Calculated properties

Pnma LaFeO3(100) on Fm-3m CeO2(110) by r2SCAN+rVV10 => work of separation 1.51 J/m², shortest distance across 2.33 Å, interface dipole 0.990 eV
film of indium (110) on magnesium titanate (01-12), lattice match 3 by r2SCAN+rVV10 (remark: this method failed a lab check: work of separation) => work of separation 0.547 J/m²